Formula	Symmetry	Case	Method	Remark	Result
monoclinic Nb3B4	#12	C substituting for B (3-fold site), 1 in every 20 substituted	HSE03	-	average DOS within approximately ±0.4 eV of the Fermi level 0.276 states/eV per atom
tetragonal Ba2Pd4ZnAs3	#115	neutral Zn-on-As antisite defect (5-fold site), 30-atom simulation cell	PBEsol	-	average DOS within approximately ±0.4 eV of the Fermi level 0.449 states/eV per atom
tetragonal GdSnO	#129	neutral vacancy on the O sublattice, 24-atom simulation cell	r2SCAN	doubtful	average DOS within approximately ±0.4 eV of the Fermi level 0.229 states/eV per atom; total spin magnetic moment of the cell 57.15 μ_B
rhombohedral MgTi2Pd4Zn	#166	neutral vacancy on the Zn sublattice, 32-atom simulation cell	PBEsol	-	average DOS within approximately ±0.4 eV of the Fermi level 0.863 states/eV per atom
MoNi9Al2	P4/mmm	-	r2SCAN	-	average DOS within approximately ±0.4 eV of the Fermi level 0.630 states/eV per atom
rhombohedral BaMgCu2	#166	Pb substituting for Mg, 1 in every 8 substituted	optB88-vdW	-	average DOS within approximately ±0.4 eV of the Fermi level 0.526 states/eV per atom
tetragonal Zr8RhPd3	#123	Cd substituting for Pd (site 2 of 2), 1 in every 12 substituted	r2SCAN	-	average DOS within approximately ±0.4 eV of the Fermi level 0.716 states/eV per atom
orthorhombic Ti7As2S2	#44	Cl substituting for S, 1 in every 6 substituted	r2SCAN+rVV10	-	average DOS within approximately ±0.4 eV of the Fermi level 0.599 states/eV per atom
tetragonal RuIrCu2Al8	#89	-	r2SCAN	-	average DOS within approximately ±0.4 eV of the Fermi level 0.399 states/eV per atom
orthorhombic ordered ScTe0.375Se0.625	#44	-	r2SCAN	-	average DOS within approximately ±0.4 eV of the Fermi level 0.584 states/eV per atom; mixing energy relative to ScTe and ScSe in the P63/mmc structure 46.85 meV per atom
Mo3B2	P4/mbm	-	WC	-	average DOS within approximately ±0.4 eV of the Fermi level 0.516 states/eV per atom
Zr4N	Pm-3m	neutral N vacancy, 40-atom cell	HSE06	-	average DOS within approximately ±0.4 eV of the Fermi level 0.721 states/eV per atom
monoclinic Cu4Te2S	#11	-	r2SCAN	-	average DOS within approximately ±0.4 eV of the Fermi level 0.467 states/eV per atom
orthorhombic TaFeAs	#62	neutral vacancy on the Ta sublattice, 24-atom simulation cell	HSE06	-	average DOS within approximately ±0.4 eV of the Fermi level 0.391 states/eV per atom
L12 TiIr3	-	Sc substituting for Ti, 1 in every 8 substituted	HSE06	-	average DOS within approximately ±0.4 eV of the Fermi level 0.580 states/eV per atom
triclinic Au5Ag4Zn4	#2	neutral interstitial Au, 26-atom simulation cell	LDA	doubtful: the cell, or its vacuum, may be too small for this result	average DOS within approximately ±0.4 eV of the Fermi level 0.254 states/eV per atom